DFT results

NiB (Cmcm); r2SCAN meta-GGA; magnetic moment 0.00 μ_B/atom
high-temperature clinopyroxene LiCrSi2O6; r2SCAN+U; D_calc 3.43 g/cm3; formation energy ΔEcp relative to the most competing phases -8 meV/atom
CaCd4Cl10 (R-3m); G₀W₀@r2SCAN (with r2SCAN's spin-orbit coupling added); calculated direct QP gap (G₀W₀+SOC) 6.03 eV; calculated G0W0+SOC direct–fundamental gap difference 0.09 eV
RhIrCu2 (R3m); r2SCAN meta-GGA; D_calc 13.53 g/cm3; cohesion energy 5.04 eV per atom; electronic DOS g(EF) 0.828 per eV per atom